Simulation summary

* HfC (Fm$\bar{3}$m, cubic), one F atom captured by the C monovacancy, F coordinated by 6 Hf, vacancy formation energy included, F from HF releasing H$_{2}$, removed C referenced to elemental C: RPBE on rescaled r²SCAN geometries (remark: not checked against measurements) heat of solution without zero-point correction -0.03 eV, solution energy including r2SCAN zero-point energy -0.09 eV
* Si$_{0.5}$Ge$_{0.5}$(100)-2×1 with one H saturating the dangling bond of each dimer atom, etch step (*Si)SiH3 → *SiH + SiH2(g) (SiH2 leaving; once the site has reacted with 2 H2), the Si whose bonds of 1.48 Å and 2.35 Å are severed, initially bonded to H (1.48, 1.48, 1.49 Å) and Si (2.35 Å), simulation cell of 1.22 nm²: HSE06-D3(BJ)//r²SCAN+rVV10 (remark: r2SCAN+rVV10 missed its lab check on desorption; may include the relief of strain in an etched pit; one random arrangement of the alloy) rxn energy (to sep. products) 2.85 eV
* amorphous Ga-Zn-O with Ga:Zn = 2:1, O atom (bonded to 2 Ga and 1 Zn; 3.53 Å from the defect) at interstitial H (charge -1; as a hydroxyl; nearest metals Ga at 2.4 Å, Zn at 2.6 Å, Zn at 2.7 Å, Zn at 3.1 Å and Ga at 3.2 Å): r²SCAN (remark: not checked against measurements; a learned potential made the glass; metals trap two of the electrons; without the cell's charged background, about 0.2 eV higher per unit of positive charge; with the core hole its sign may differ) O 1s BE shift (initial state only) vs. mean O BE of the defect-free film 0.18 eV, O 1s binding energy shift without final-state effects, relative to the same atom in the absence of the defect -0.08 eV
* otherwise H-passivated C(110) diamond surface, reaction PH3(g) → PH2* + H* (dissociative adsorption) at two bonded surface atoms (bare C and bare C), slab model with a 1.07 nm² lateral cell: r²SCAN+rVV10 (remark: not checked against measurements) adsorption energy prior to reaction, negative for binding -0.26 eV, energy change on going from the separated reactants to the product -2.34 eV
* monoclinic HfO$_{2}$ (P2$_{1}$/c, monoclinic), interstitial Fe atom, overall spin moment 4 μB when the defect charge is +2, 3 μB when it is +1: HSE06 mass-weighted atomic displacement between the relaxed +2 and +1 charge states 2.08 amu^½ Å, largest atomic displacement between the +2 and +1 charge states 0.12 Å
* wurtzite GaN (P63mc), Fe on Ga's site next to O on N's site, charge 0, spin 2, about Cs symmetry, nucleus: Ga with 4 N at 1.92 to 1.96 Å, 3.09 Å from the atom with the most spin, mean of 2 alike: PBEsol on HSE06 geometries (remark: the isotropic part lacks core polarization) isotropic hyperfine parameter a(⁶⁹Ga) 10.6 MHz, dipolar hyperfine coupling T(⁶⁹Ga) (A∥ = A$_{iso}$ + 2T) 0.90 MHz
* zero-bias MIM junction of FE Hf$_{0.5}$Zr$_{0.5}$O$_{2}$(001) (Pca2_1) with Mo(110) on both sides, 8 cation planes thick, ordered alloy, bcc Mo strained to fit the film, abrupt single-domain model, polarization counted from cubic fluorite, with Ru in place of the metal of the electrode's first plane at its top interface, at the bottom electrode: r²SCAN+rVV10 (remark: this method missed its lab check; an electrode reconstructed; includes any change in the interface's bonding) Φ$_{n}$(P away from electrode) − Φ$_{n}$(P toward electrode) 0.24 eV, λ$_{eff}$ of the electrode/film interface 0.018 Å
* an O vacancy in amorphous In-Sc oxide (In:Sc = 5:1), mean over 5 sites with 3 In + 1 Sc around the O site: HSE06 (remark: a learned potential made the glass; probably too shallow; leaves out levels buried in the valence band) occupied KS defect level relative to the CBM, charge state 0 -1.09 eV
* InGaZnO$_{4}$ (P2/m, monoclinic), defect pair of a Zn monovacancy and a W substitutional on In, Ga and Zn ordered in rows, charge 0, spin 1/2, on the In site with 6 O at a mean 2.19 Å, about C1 symmetry, nucleus: Ga with 5 O at 1.86 to 2.04 Å, 3.15 Å from the atom with the most spin: HSE06 (remark: sensitive to the k-mesh) ⁶⁹Ga quadrupolar coupling constant C$_{Q}$ 20.7 MHz, electric field gradient asymmetry parameter 0.71, integrated spin magnetization in the atom's Voronoi volume 0.010 electrons, net s-electron spin within the atom's projector augmented-wave sphere 0.008 electrons, l = 1 component of the spin population in the atom's PAW sphere 0.004 electrons
* O transfer from adsorbed cyclo[CH(O)CHCH$_{2}$CH$_{2}$CHCH] to the Rh(100) surface to form adsorbed chd, chd: 1,3-cyclohexadiene: harmonic transition-state theory on optB88-vdW//rev-vdW-DF2 (remark: the same calculation in rev-vdW-DF2 missed its lab check on barriers) log10 of the forward rate coefficient in s⁻¹ at 200 °C 5.0, log10 of the forward rate coefficient in s⁻¹ at 300 °C 6.5, log10 of the forward rate coefficient in s⁻¹ at 400 °C 7.5, log10 k$_{b}$ (s⁻¹ per site, unit coverages) at 300 °C -0.4
* amorphous In-Ga-O with In:Ga = 2:1, O atom (bonded to 4 In; 2.65 Å from the defect) at interstitial H (charge -1; as H on metal; nearest metals In at 1.8 Å, In at 1.9 Å, In at 2.9 Å, In at 3.0 Å and Ga at 3.7 Å): HSE06 on r²SCAN geometries (remark: such values missed their lab check; a learned potential made the glass; usually not the lowest form at this charge) ¹⁷O quadrupolar coupling constant C_Q -2.16 MHz
* gas-phase abstraction Mo(N(CH$_{3}$)$_{2}$)4 + CH$_{3}$ → Mo(CH$_{3}$NCH$_{2}$)(N(CH$_{3}$)$_{2}$)3 + CH$_{4}$: transition-state theory with Eckart tunneling on PBE0-D3(BJ)//ωB97X-D3(BJ) (remark: not checked against measurements; overstated, as the saddle lies below the reactants) log10 of the high-pressure-limit rate constant (cm³ molecule⁻¹ s⁻¹) at 100 °C -13.7, log10 of the high-pressure-limit rate constant (cm³ molecule⁻¹ s⁻¹) at 200 °C -13.8, log10 of the high-pressure-limit rate constant (cm³ molecule⁻¹ s⁻¹) at 300 °C -13.8, log10 of the high-pressure-limit rate constant (cm³ molecule⁻¹ s⁻¹) at 400 °C -13.8